Computed values

crystal; space group; case; method; surface energy γ [J/m2]
Ga5Ag13; Pm, monoclinic; (203) surface plane; r²SCAN; 0.94